r²SCAN run on orthorhombic RbY(SeO₃)₂ (space group Pnma, No. 62) finished: lattice thermal conductivity in its best direction at 300 K by the Boltzmann equation in r2SCAN = 1.78 W/(m K)
HSE run on Mg2GaSbN4 (space group Pc) finished: calculated least direct gap = 2.92 eV